{"compound": "LaAu3Al", "space_group": "P63/mmc", "system": "197Au Mössbauer spectrum", "method": "r2SCAN meta-GGA", "Au quadrupole splitting [mm/s]": -2.32, "principal EFG component Vzz at the Au site [×10²¹ V/m²]": -21.7, "(Vxx − Vyy)/Vzz at the Au site": 0.23}
{"compound": "BaSm2PtO5", "space_group": "P4/mbm", "system": "Ba on Pt's site, in the growth that favours it most", "method": "r²SCAN with HSE06 band edges", "formation energy at the VBM for charge state 0 [eV]": 3.12}